r2SCAN predicts that TiNiSi₄ (F222) (at the lattice parameters of TiNiGe₄) has a density of states within about 0.2 eV of the Fermi level of 0.523 states/eV per atom.
WC gives Sc₄AuHgC₂ (P6̄m2) a density of states within about 0.2 eV of the Fermi level of 0.730 states/eV per atom.
PBEsol predicts that TiCu₂Al (P6₃/mmc) (-1.5% (0001) biaxial strain) has a density of states within about 0.2 eV of the Fermi level of 0.451 states/eV per atom, an energy relative to the unstrained cell of 6.837 meV/atom and a mean in-plane stress, positive in tension of -5.019 GPa.
r2SCAN gives V₅Ru₄Ir (P4/mmm) a density of states within about 0.2 eV of the Fermi level of 1.281 states/eV per atom.
v2-sregTM gives platinum ditelluride (P6₃mc) a density of states within about 0.2 eV of the Fermi level of 0.334 states/eV per atom.
MGGAC gives Ti₃Cr₅ (Cmmm) a density of states within about 0.2 eV of the Fermi level of 1.518 states/eV per atom.
r2SCAN gives TiNiGe (P6̄2m) (20 GPa) a density of states within about 0.2 eV of the Fermi level of 0.553 states/eV per atom.
v2-sregTM gives Ti₃NbMn₄ (Pmmm) (under +4.5% shear between [010] and [100]) a density of states within about 0.2 eV of the Fermi level of 0.992 states/eV per atom.
LDA gives rhombohedral silver antimony telluride a density of states within about 0.2 eV of the Fermi level of 0.275 states/eV per atom and a mean Fermi velocity of 7.202 10⁵ m/s.
PBEsol gives InAg₂SnBi (C2/m) a density of states within about 0.2 eV of the Fermi level of 0.392 states/eV per atom, a shear modulus (Hill average) of 11.54 GPa, a Young's modulus (Hill average) of 32.60 GPa, a Poisson's ratio (Hill average) of 0.413, a longitudinal speed of sound in a polycrystal of 2.947 km/s and a transverse speed of sound in a polycrystal of 1.137 km/s.
PBEsol+SOC gives MnRh₂Al (P4/mmm) a density of states within about 0.2 eV of the Fermi level of 0.463 states/eV per atom, a largest spin moment on one atom of 3.401 μB and a largest orbital moment on one atom, in size of 0.029 μB.
r2SCAN predicts that gamma-Nb4N3 (I4/mmm) (+6.75% shear strain between [001] and [100]) has a density of states within about 0.2 eV of the Fermi level of 0.350 states/eV per atom, an energy relative to the unstrained cell of 18.06 meV/atom and a shear stress of 7.126 GPa.
HSE06 predicts that TaSn2S2Se4 (C2/m) has a density of states within about 0.2 eV of the Fermi level of 0.106 states/eV per atom.
rev-vdW-DF2 predicts that NbZrVS₆ (P3m1) has a density of states within about 0.2 eV of the Fermi level of 0.449 states/eV per atom, a spin polarisation near the Fermi level of 33.13 % and a largest spin moment on one atom of 1.080 μB.
r2SCAN predicts that NbAgSi2 (P4/nmm) has a density of states within about 0.2 eV of the Fermi level of 0.230 states/eV per atom, a shear modulus (Hill average) of 81.84 GPa, a Young's modulus (Hill average) of 208.4 GPa, an elastic constant C11 of 257.4 GPa, an elastic constant C12 of 161.3 GPa and an elastic constant C13 of 86.19 GPa.
HSE12 predicts that Hf2InP (P63/mmc) has a density of states within about 0.2 eV of the Fermi level of 0.192 states/eV per atom.
MVS gives Y₂TaNbSn₂ (P4̄m2) a density of states within about 0.2 eV of the Fermi level of 0.931 states/eV per atom.
r2SCAN gives Cu₄In₂Sn (R3̄m) (at the lattice parameters of Au₄In₂Sn) (remark: doubtful) a density of states within about 0.2 eV of the Fermi level of 0.348 states/eV per atom.
PBEsol gives Sc4Pd5In (P4/mmm) a density of states within about 0.2 eV of the Fermi level of 0.633 states/eV per atom, a shear modulus (Hill average) of 41.22 GPa, a Young's modulus (Hill average) of 111.5 GPa, an elastic constant C11 of 167.4 GPa, an elastic constant C12 of 106.0 GPa and an elastic constant C13 of 105.7 GPa.
PBEsol predicts that a sheet of NbS2 has a density of states within about 0.2 eV of the Fermi level of 0.614 states/eV per atom.
LDA gives NaUSe₄ (R3̄m) a density of states within about 0.2 eV of the Fermi level of 0.993 states/eV per atom.
HSE06 predicts that ZrNi2Si2 (I4/mmm) has a density of states within about 0.2 eV of the Fermi level of 0.371 states/eV per atom.
HSE12s predicts that Rh3IrAl4 (P4/mmm) (at 10 GPa) has a density of states within about 0.2 eV of the Fermi level of 0.152 states/eV per atom.
HSE06 predicts that Ta2WGe2 (P4/mbm) (+1.5% biaxial strain in the (001) plane) has a density of states within about 0.2 eV of the Fermi level of 0.424 states/eV per atom.
PBEsol predicts that Y₄O₃ (I4/mmm) has a density of states within about 0.2 eV of the Fermi level of 0.622 states/eV per atom.
PBEsol gives Hf₃Ti₃CoSeS (P6̄) a density of states within about 0.2 eV of the Fermi level of 0.611 states/eV per atom, a shear modulus (Hill average) of 84.95 GPa, a Young's modulus (Hill average) of 215.7 GPa, an elastic constant C11 of 253.5 GPa, an elastic constant C12 of 94.73 GPa and an elastic constant C13 of 114.7 GPa.
r2SCAN predicts that tantalum monocarbide (P6̄2m) (-1% (101̄0) biaxial strain) has a density of states within about 0.2 eV of the Fermi level of 0.592 states/eV per atom, an energy relative to the unstrained cell of 2.009 meV/atom and a mean in-plane stress, positive in tension of -2.439 GPa.
MS-PBEl predicts that MgTiAu₄ (Cmmm) has a density of states within about 0.2 eV of the Fermi level of 0.339 states/eV per atom.
r2SCAN gives Au₃Cu₇ (C2/m) a density of states within about 0.2 eV of the Fermi level of 0.271 states/eV per atom.
OFR2 predicts that MoAu₃ (Pmmn) has a density of states within about 0.2 eV of the Fermi level of 0.899 states/eV per atom, a spin polarisation near the Fermi level of 56.43 % and a largest spin moment on one atom of 0.867 μB.
LDA predicts that InAlAsSb (P21/m) has a density of states within about 0.2 eV of the Fermi level of 0.369 states/eV per atom.
PBEsol predicts that NiPt₃ (P4/nmm) (at the lattice parameters of IrPt₃) has a density of states within about 0.2 eV of the Fermi level of 1.776 states/eV per atom, a spin polarisation near the Fermi level of -26.57 % and a largest spin moment on one atom of 0.760 μB.